formula & symmetry & case & method & remark & binding energy of an extra helium atom to the host lattice [eV] & volume change on inserting one He atom [Å³] \\
\hline
pyrochlore Y$_2$Ti$_2$O$_7$ & Fd$\bar{3}$m & interstitial helium (He$_{\mathrm{i}}$) & SCAN & in a cell of 22 atoms & -1.26 & 3.2 \\